| Crystal | Space group | System | Theory | Remark | Result | experimental value |
|---|---|---|---|---|---|---|
| PdCu$_2$Sn$_2$ (11$\bar{2}$0) | P$\bar{6}$m2, #187 | 8.8 Å thick | DFT (PBEsol) | doubtful | electronic density of states near the Fermi level (within about 0.2 eV) 0.471 states/eV per atom | - |
| Ti$_4$Ir$_3$ (10$\bar{1}$0) | P6$_3$/m, #176 | 12.9 Å thick | optB88-vdW | doubtful: it includes the strain energy of another functional's geometry | surface formation energy 2.6 J/m2 | - |
| ordered Cs$_{0.25}$Rb$_{0.25}$K$_{0.5}$NaSe | I4mm, #107 | - | optB88-vdW | - | m$_e$* 0.24 mₑ | - |
| Mg$_4$Au$_6$InHg | P2/m, #10 | - | DFT (r2SCAN) | - | ρ 12.12 g/cm3; mean nearest-neighbour (NN) spacing 2.801 angstrom; unit-cell edge length a 5.766 angstrom; lattice constant b 4.695 angstrom; lattice parameter c 8.073 angstrom; β (conventional cell) 90.27 deg | - |
| ScIn$_3$S$_6$ | R3, #146 | As substituting for S (site 2 of 2), on 1 of 18 sublattice sites | B1WC | - | calculated width of the largest electronic gap close to E$_F$ 1.036 eV; calculated HOMO-LUMO gap 1.036 eV; total magnetization of the cell 1 Bohr magnetons; highest spin magnetic moment among all atomic sites 0.318 Bohr magnetons | - |
| FeCu2Al4 | I4/mmm | - | DFT (r2SCAN) | - | unit-cell edge length a 4.053 angstrom; lattice parameter c 11.69 angstrom | - |
| ordered Ni$_5$SiSe$_{0.5}$S$_{1.5}$ | Amm2, #38 | - | SevenNet-0 (machine-learned potential) | doubtful: it includes the strain energy of another functional's geometry | alloy formation enthalpy from the I4/mmm parent compounds Ni$_5$SiSe$_2$ and Ni$_5$SiS$_2$ 3.514 meV per atom | - |
| Pb$_3$Sn$_2$Se$_2$Te$_3$ (11$\bar{2}$0) | R3m, #160 | 8.8 Å thick | HSEsol | - | calculated minimum direct band gap 1.232 eV | - |
| Ga$_3$PSb$_2$ (11$\bar{2}$0) | P3m1, #156 | 6.3 Å thick | DFT (PBEsol) | - | ionization potential (IP) 4.9 eV | - |
| Zr$_4$Zn$_2$ON | Amm2, #38 | - | DFT (PBEsol) | - | bulk elastic modulus 153 GPa | - |
| FeIr$_7$ | I4/mmm, #139 | Mn substituting for Fe, on 1 of 4 sublattice sites | PBEsol+DMFT | - | largest lasting magnetic moment of any d shell in the paramagnetic regime 2.043 Bohr magnetons; max. d-shell μ$_{inst}$ 2.806 Bohr magnetons | - |
| MgRu$_2$Ge$_2$ (100) | I4/mmm, #139 | 4.2 Å thick | r2SCAN+SOC | doubtful: it includes the strain energy of another functional's geometry | surface formation energy 1.7 J/m2 | - |
| Sc5Co2Te | Fmmm | V substituting for Sc (4-fold site), 1 in 20 | DFT (r2SCAN) | - | substitution energy E$_{sub}$ 0.2 eV | - |
| Zr8GaCo3 | P422 | - | DFT (PBEsol) | - | formation enthalpy -0.3 eV per atom | - |
| rammelsbergite (nickel diarsenide) | - | (100) facet, 4.7 Å thick | DFT (r2SCAN) | - | calculated electronic band gap 0.0 eV | bulk NiAs2 (β, rammelsbergite, marcasite type, Pnnm): band gap = 0.05 eV (ceramic, thermal gap, approximate, from data at 400-500 K, resistivity vs temperature) |
| CaFeO$_2$Br | C2/m, #12 | - | DFT (r2SCAN) | - | mean atomic volume 17 Å^3/atom | - |
| Mg$_{14}$GaSn | Amm2, #38 | neutral vacant Mg site (site 5 of 7), 32-atom supercell | EV93 | - | electronic density of states near the Fermi level (within about 0.4 eV) 0.386 states/eV per atom | - |
| ordered ScNbFeSi$_{1.5}$Ge$_{0.5}$ | Cm, #8 | - | MACE-MPA-0 (machine-learned potential) | - | mean atomic volume 15 Å^3/atom | - |
| NbSn2PtTe4Se4 | P2/m | - | SCAN+rVV10 | - | electronic density of states near the Fermi level (within about 0.4 eV) 0.461 states/eV per atom | - |
| Pd$_7$Au$_2$ | P$\bar{3}$1m, #162 | neutral Pd antisite on the Au site, 27-atom supercell | DFT (r2SCAN) | - | average outward relaxation of the first-neighbor shell around the defect -0.013 angstrom; maximum host-atom displacement Δr$_{max}$ 0.021 angstrom | - |
| MoVS$_4$ | Cm, #8 | atomically thin sheet, 1L | SCAN+rVV10 | - | electronic density of states near the Fermi level (within about 0.2 eV) 0.463 states/eV per atom | - |
| CaBi$_2$O$_4$ | R$\bar{3}$m, #166 | atomically thin sheet, 2-layer stack | rev-vdW-DF2 | - | m$_e$* 1.36 mₑ | - |
| CdZn4Se3Te2 | Imm2 | (010) surface, 6.3 Å film | PET-OMat-S (machine-learned potential) | - | surface formation energy 0.3 J/m2 | - |
| ordered HfS$_{0.2}$Se$_{1.6}$Te$_{0.2}$ | Cm, #8 | atomically thin sheet, 1L | PET-MAD-S 1.6+D3(BJ) (machine-learned potential) | - | cleavage energy 0.3 J/m2 | - |